DFT results

Q: What does r²SCAN+rVV10//rev-vdW-DF2 give for the reaction Al(CH3)2Br* → Al(CH3)2* + Br* on Mo(111) (remark: the same calculation in rev-vdW-DF2 missed its lab check)?
A: The forward barrier E$_a$,fwd, referenced to the adsorbed reactant is 0.23 eV and the transition-state energy relative to the gas-phase reactant is -3.64 eV.

Task: estimate the RPBE//rev-vdW-DF2 result for HCOOH* → COOH* + H* on EtCp-precovered Ru(0001) (1.3 EtCp/nm²) (1.59 nm² cell).
Answer: forward barrier E$_a$,fwd, referenced to the adsorbed reactant 0.50 eV and E$_a$ of the reverse step, with the products adsorbed apart as the reference 0.97 eV